Task: estimate the PBEsol result for Ba2Bi (space group I4/mmm).
Answer: logarithmic average phonon frequency ω_log 5.6 meV, intrinsic London penetration depth 122 nm, ξ0 (clean limit) 630 nm and λ⟨ω²⟩ 20 meV²

Q: What does PBEsol give for LaIr2Ge2 (space group I4/mmm)?
A: The logarithmic average phonon frequency ω_log is 14.0 meV and the λ⟨ω²⟩ is 75 meV².

Task: estimate the PBEsol result for Sn2AsSe (space group R-3m).
Answer: logarithmic average phonon frequency ω_log 10.9 meV, intrinsic London penetration depth 45 nm, ξ0 (clean limit) 41 nm, spread of SC gap Δ(k) over the FS 26 % and λ⟨ω²⟩ 178 meV²

Q: What does PBEsol give for SrGa (space group Cmcm)?
A: The logarithmic average phonon frequency ω_log is 9.0 meV, the intrinsic London penetration depth is 84 nm, the ξ0 (clean limit) is 284 nm, the spread of SC gap Δ(k) over the FS is 85 % and the λ⟨ω²⟩ is 68 meV².

Task: estimate the PBEsol result for ScRh3 (space group Pm-3m).
Answer: logarithmic average phonon frequency ω_log 18.0 meV, intrinsic London penetration depth 39 nm, ξ0 (clean limit) 880 nm and λ⟨ω²⟩ 158 meV²

Task: estimate the PBEsol result for Pd3CuH2 (space group P-4m2).
Answer: logarithmic average phonon frequency ω_log 20.7 meV and λ⟨ω²⟩ 702 meV²

Q: What does PBEsol give for L10 AgAu (space group P4/mmm)?
A: The logarithmic average phonon frequency ω_log is 10.6 meV and the λ⟨ω²⟩ is 22 meV².

Task: estimate the PBEsol result for Li2AgB2 (space group R-3m).
Answer: logarithmic average phonon frequency ω_log 38.0 meV, intrinsic London penetration depth 40 nm, ξ0 (clean limit) 1228 nm, spread of SC gap Δ(k) over the FS 230 % and λ⟨ω²⟩ 1645 meV²

Q: What does PBEsol give for CaHgPb6 (space group Fm-3m)?
A: The logarithmic average phonon frequency ω_log is 5.1 meV, the intrinsic London penetration depth is 56 nm, the ξ0 (clean limit) is 320 nm, the spread of SC gap Δ(k) over the FS is 34 % and the λ⟨ω²⟩ is 33 meV².

Q: What does PBEsol give for ThPt2Be2 (space group I4/mmm)?
A: The logarithmic average phonon frequency ω_log is 16.1 meV, the intrinsic London penetration depth is 48 nm, the ξ0 (clean limit) is 1075 nm and the λ⟨ω²⟩ is 371 meV².

Q: What does PBEsol give for ThRuBi (space group F-43m)?
A: The logarithmic average phonon frequency ω_log is 9.2 meV, the intrinsic London penetration depth is 87 nm, the ξ0 (clean limit) is 6 nm, the spread of SC gap Δ(k) over the FS is 7 % and the λ⟨ω²⟩ is 211 meV².

Task: estimate the PBEsol result for YGe2 (space group Cmcm).
Answer: logarithmic average phonon frequency ω_log 13.3 meV, intrinsic London penetration depth 46 nm, ξ0 (clean limit) 270 nm, spread of SC gap Δ(k) over the FS 72 % and λ⟨ω²⟩ 140 meV²